{"formula": "LaRu₂Ge₂B", "sg": "P4/mmm", "xc": "DFT-r2SCAN", "permittivity at 633 nm (ε1)": 5.1, "permittivity at 633 nm (ε2)": 12}
{"formula": "Pd₅PtAs (palladium platinum arsenide)", "sg": "P4/mmm", "xc": "DFT-r2SCAN", "field gradient Vzz (As) [×10²¹ V/m²]": 2.23, "field gradient's asymmetry (As)": 0.00, "quadrupole coupling size (As) [MHz]": 16.8, "highest NQR line (As) [MHz]": 8.40}
{"formula": "Ca₈MgN₄ (calcium magnesium nitride)", "sg": "I4/m", "xc": "DFT-r2SCAN", "nearest neighbours (Ca–N) [Å]": 2.41, "nearest neighbours (Mg–Mg) [Å]": 3.60}
{"formula": "ScGaTe2", "sg": "R-3m", "xc": "r2SCAN+rVV10", "permittivity at 633 nm (ε1)": 22, "permittivity at 633 nm (ε2)": 12}